Simulation summary

SrLaPSe (space group R3m), neutral P vacancy, 28-atom cell, from the pure elements | SevenNet-l3i5 (machine-learned potential) | formation energy 2.8 eV
C15 Co₂Nb (space group Fd-3m, No. 227), point defect Rh(Nb), 1 of 8 replaced | DFT (PBEsol) | DOS near EF (about ±0.4 eV) 1.464 states/eV per atom | spin polarization near EF -7.82 % | net μ_spin per cell 4.137 μB | maximum local spin moment 0.300 μB
As₂O₃ (arsenic trioxide), point defect Si(As) (site 2 of 2) in a sheet, 1 of 8 replaced | r²SCAN+D3(BJ) (remark: doubtful) | ionization energy 5.2 eV
AgMgSr₂ (space group P4/mmm, No. 123), (110) face, 11.1 Å thick film | DFT (PBEsol) | specific surface energy 0.5 J/m2
AlIn₅ (space group Cmmm, No. 65), (010) face, 13.2 Å thick film | DFT (PBEsol) | theoretical energy gap 0.0 eV
LaNi2BiAs (space group P4/nmm), (100) surface, 4.4 Å film | DFT (LDA) (remark: doubtful: the cells may differ in a second way, such as a distortion that only some of them made, so their differences needn't come from the stated change) | work function Φ 4.2 eV
ClCsF₂ (space group R-3m, No. 166) | DSH | theoretical widest gap in the density of states around EF 9.428 eV | theoretical energy of the lowest unoccupied state relative to the highest occupied state 9.428 eV
La2AuGe (space group P4/mmm), neutral La-on-Au antisite, 32-atom cell, from the pure elements | optPBE-vdW (remark: doubtful: it includes the strain energy of another functional's geometry) | formation energy 2.7 eV
AlBGa₂N₄ (space group P-42m, No. 111), point defect Si(B), 1 of 4 replaced | PET-OMAD-S (machine-learned potential) | energy of substitution -1.1 eV
InN₃Sc₂ (space group P4/mmm, No. 123), point defect S(N) (next to 1 In and 5 Sc), 1 of 24 replaced | r²SCAN+D3(BJ)-ATM | theoretical widest gap in the density of states around EF 0.509 eV | theoretical energy of the lowest unoccupied state relative to the highest occupied state 0.000 eV
Nb₃W₄ (space group R-3m, No. 166), neutral point defect W(Nb) (next to 4 Nb and 4 W), 28-atom supercell | DFT (PBEsol) | DOS near EF (about ±0.4 eV) 0.518 states/eV per atom
Ca₆Ge₃SiSr₂ (space group Pm, No. 6) | PET-OMat-S+D3(BJ) (machine-learned potential) | bulk modulus B0 37 GPa
CrIr (space group P4/mmm, No. 123), (101) face, 6.4 Å thick film | DFT (PBEsol) (remark: doubtful) | DOS near EF (about ±0.2 eV) 1.195 states/eV per atom | spin polarization near EF -1.07 % | maximum local spin moment 1.482 μB
AsH₂K₂P (space group P1, No. 1) | PET-MAD-S 1.6 (machine-learned potential) (remark: doubtful: the cell and its end members may not have kept one structure) | mixing enthalpy with respect to P1 KPH and P1 KAsH 9.467 meV per atom
In₂Pd₄Ti₃ (space group P-3m1, No. 164), (10-10) face, 3.8 Å thick film | DFT (PBEsol) | net spin moment 0.3 μB per atom
Pt₄RuTa (space group F-43m, No. 216) | hybrid DFT (HSE06) | DOS near EF (about ±0.4 eV) 0.469 states/eV per atom | spin polarization near EF -29.04 % | maximum local spin moment 1.974 μB
V9Mo2 (space group C2/m), Zr substituting for V (site 3 of 5), 5.56% Zr | DFT (PBEsol) | DOS near EF (about ±0.4 eV) 1.333 states/eV per atom
Rb2GeF6 (space group P63mc), Ra substituting for Rb (site 1 of 2), 1 in 8 | DD-r²SCANH | theoretical widest gap in the density of states around EF 5.586 eV | theoretical energy of the lowest unoccupied state relative to the highest occupied state 4.738 eV | net μ_spin per cell 1 μB | maximum local spin moment 0.307 μB
Mg4La5Al (space group P4/mmm), (110) surface, 8.2 Å film | r²SCAN+SOC | work function Φ 3.2 eV
CrGeO₄ (space group I4₁md, No. 109), neutral point defect Ge(Cr), 36-atom supercell | hybrid DFT (HSE06) | DOS near EF (about ±0.4 eV) 0.001 states/eV per atom | net μ_spin per cell 10 μB | maximum local spin moment 1.880 μB
Sr3ScIn12 (space group P4/mmm) | TASK | DOS near EF (about ±0.4 eV) 0.431 states/eV per atom
Au₄Ge₃Sr₂Zn (space group P-4m2, No. 115), neutral point defect V(Ge) (5-fold site), 30-atom supercell | hybrid DFT (HSE06) | DOS near EF (about ±0.4 eV) 0.336 states/eV per atom
Br₄HgLi₂ (space group P-42m, No. 111), point defect In(Hg), 1 of 4 replaced | mBEEF | theoretical widest gap in the density of states around EF 2.105 eV | theoretical energy of the lowest unoccupied state relative to the highest occupied state 0.255 eV
LiCl (space group P63/mmc), neutral H interstitial, 48-atom cell | vdW-DF-cx | net μ_spin per cell 1 μB | maximum local spin moment 0.472 μB
Cd₂Mg₂STe₃ (space group Cm, No. 8), (010) face, 4.4 Å thick film | DFT (PBEsol) | ionization energy 5.8 eV
Ga₄V₂Zr (space group I4/mmm, No. 139), (101) face, 4.0 Å thick film | HSE12s (remark: doubtful: it includes the strain energy of another functional's geometry) | specific surface energy 1.6 J/m2
Al₂Se₃ (aluminum selenide) (space group Imm2, No. 44), (110) face, 7.3 Å thick film | HSE03 | theoretical lowest direct bandgap 3.194 eV [experiment: bulk Al2Se3 (wurtzite, P63mc): band gap = 3.1 eV (298 K)]
Ca₃Cu₂Mn₂Sb₄ (space group P-3m1, No. 164), neutral point defect V(Sb) (3-fold site), 33-atom supercell | PBEsol+DMFT | largest screened d-shell local moment in the paramagnetic phase 3.842 μB | maximum equal-time d-shell moment 3.935 μB
CsH₃Na₂ (space group Immm, No. 71), point defect Ca(Na), 1 of 18 replaced | hybrid DFT (HSE06) | energy of substitution 0.6 eV
Be₂MgTe₃ (space group Cc, No. 9), (010) face, 18.9 Å thick film | mBEEF (remark: doubtful: it includes the strain energy of another functional's geometry) | specific surface energy 0.4 J/m2
CHf₂ (space group R-3m, No. 166), (11-20) face, 6.5 Å thick film | mBEEF (remark: doubtful: the average over energy may be far from the value at the Fermi level itself, and can even change the other way) | DOS near EF (about ±0.2 eV) 0.800 states/eV per atom
tetragonal yttrium dicarbide (space group I4/mmm, No. 139) | SCAN+rVV10 | DOS near EF (about ±0.4 eV) 0.250 states/eV per atom